Simulation summary

When GeSiN$_2$O (Cm, no. 8) is calculated with GGA-PBE, the calculated minimum direct energy gap is 3.471 eV.

When CoAgCu (P3m1) is calculated with PET-OMat-S (machine-learned potential), the B$_0$ is 129 GPa.

When ZnO (P42/mnm) is calculated with HSE06@PBE, the calculated E$_{gap}$ is 2.56 eV. In experiments on ZnO (wurtzite, P63mc), the band gap is 3.44 eV (direct, low temperature).

We ran optB88-vdW on BaAl$_2$HfO$_6$ (P4/mmm, no. 123) and found that its effective mass of electrons is 0.57 m0.